Computed values

Crystal	Case	Theory	Remark	Result
a 6-layer stack of WSe2 in AbA CaC AbA BcB AbA BcB stacking	sites lettered from the bottom, anions in capitals	HSE06-D3(BJ) on r2SCAN+rVV10 geometries	not checked against measurements	electrostatic potential step Δφ across the slab (vacuum above minus below) -46.3 mV; vertical 2D polarization (up is positive) -0.410 pC/m
β-Si3N4(0001) with 6.0 NH2 and 6.0 NH per nm²	band of the wag of BH2 bonded to B and N (the lower in wavenumber of 2 such; 2 modes per cell) at the reacting site after the step N-H* + B2H6 → N-B2H5* + H2, 1.5 nm² cell	GGA-PBEsol	such values missed their lab check in r2SCAN+rVV10; the product may have lower forms	intensity-weighted ⟨ν̃_harm⟩ 953 1/cm